Computed values

NaAlSiSe4 (I-4, tetragonal) was studied in r²SCAN, where its ΔE_f equals -0.92 eV/atom.
Within MACE-MPA-0 (machine-learned potential), magnesium beryllium zinc sulfide (Mg2Be2Zn3S7) (Cm, monoclinic) is found to have a ΔE_f of -1.02 eV/atom.
magnesium beryllium zinc sulfide (MgBeZn2S4) (I-42m, tetragonal) was studied in r²SCAN, where its ΔE_f equals -1.19 eV/atom.
intermetallic ScHf2Fe9 (R-3m, rhombohedral) (+3% biaxial strain in the (0001) plane) was studied in PBEsol+DMFT, where its largest long-lived d-shell local moment in the paramagnetic state equals 1.315 μ_B, its largest instantaneous d-electron local moment equals 2.138 μ_B and its ratio of the quasiparticle effective mass to the band mass equals 2.507.
Within HSE06, CrAsSiO (Pmmn, orthorhombic) (spins up-up-down-down) is found to have a maximum atom-resolved spin moment of 3.558 μ_B.
TaRuCoNi (Pmmm) was studied in HSE06, where its net magnetization equals 0.40 μ_B/atom.
Within PET-OMAD-S (machine-learned potential), Zr3Sn3Ta2N2 (Fmmm) is found to have a G_H of 66.37 GPa, a modulus of elasticity (Hill average) of 171.3 GPa, a ν_H of 0.291, a polycrystalline longitudinal sound velocity of 4.881 km s⁻¹, a v_t (polycrystal) of 2.651 km s⁻¹ and a Debye temperature from elastic wave velocities of 336.4 K.
Within r2SCAN+D3(BJ), Au5Al (P4/mmm) is found to have an average DOS within approximately ±0.2 eV of the Fermi level of 0.272 states/eV per atom.